fct CoPt (3 GPa) was studied in PBEsol, where its unscreened plasma frequency along c equals 6.677 eV, its (ρλ)_avg over directions equals 5.689 10⁻¹⁶ Ω m², its basal-plane ρλ equals 5.318 10⁻¹⁶ Ω m² and its out-of-plane (c-axis) ρλ product equals 6.614 10⁻¹⁶ Ω m².